Compound & Symmetry & System & Theory & Remark & Result & experiment \\
\hline
monoclinic C$_8$H$_6$N$_2$S$_6$ & P2$_1$/c & external pressure of 0.5 GPa & r2SCAN+D3(BJ) & - & hole mass (harmonic mean over directions) 1.012 m_e & - \\
monoclinic Cu$_7$NaO$_4$ & C2/m & - & PBEsol & doubtful & hole mass (harmonic mean over directions) 0.988 m_e & - \\
4H-ZnS & P63mc & +1.8% shear strain between [0001] and [1-100] & GLLB-SC & - & hole mass (harmonic mean over directions) 0.445 m_e & unstrained ZnS (phase not stated): hole mass = 0.59 m_e \\
Cs2Mg2KTlTe4 & Cm & +4.5% shear strain between [100] and [010] & PBEsol & - & hole mass (harmonic mean over directions) 0.671 m_e; energy relative to the unstrained cell 3.065 meV/atom; shear stress 0.535 GPa & - \\
monoclinic Pt$_4$SnS$_{10}$ & C2/m & - & TM & doubtful & hole mass (harmonic mean over directions) 1.164 m_e & - \\
triclinic rubrene (C$_{42}$H$_{28}$) & - & - & SOGGA & doubtful & hole mass (harmonic mean over directions) 2.765 m_e & - \\
tetragonal AlCd$_2$LiTe$_4$ & I$\bar{4}$2m & - & PBEsol & - & hole mass (harmonic mean over directions) 0.305 m_e; shear modulus (Hill average) 13.29 GPa; Young's modulus (Hill average) 35.35 GPa; elastic constant C11 46.67 GPa; elastic constant C12 27.41 GPa & - \\
monoclinic C$_6$HF$_5$O & Cc & ε = -3% along [100], all other strain components zero & r2SCAN+D3(BJ) & doubtful & hole mass (harmonic mean over directions) 7.115 m_e & - \\
rhombohedral Zn$_5$CdS$_6$ & R3 & [11$\bar{2}$0] axis strained uniaxially by +1.5% & PBEsol & - & hole mass (harmonic mean over directions) 0.428 m_e; energy relative to the unstrained cell 1.097 meV/atom; uniaxial stress, positive in tension 1.267 GPa & - \\
triclinic GaAl$_3$P$_4$S$_{12}$Se$_4$ & P1 & (001) biaxial strain, ε$_∥$ = +1%, ε$_⊥$ = 0 & r2SCAN & - & hole mass (harmonic mean over directions) 1.003 m_e; energy relative to the unstrained cell 0.831 meV/atom; mean in-plane stress, positive in tension 0.650 GPa & - \\
tetragonal VCu$_2$NaS$_4$ & P$\bar{4}$2m & lattice parameters set to NaCu$_2$VSe$_4$ values & PBEsol & doubtful & hole mass (harmonic mean over directions) 0.827 m_e & - \\
monoclinic HgCu$_2$SiS$_3$Se & Cm & - & PBEsol & - & hole mass (harmonic mean over directions) 0.410 m_e; shear modulus (Hill average) 28.57 GPa; Young's modulus (Hill average) 76.62 GPa; Poisson's ratio (Hill average) 0.341; longitudinal speed of sound in a polycrystal 4.587 km/s & - \\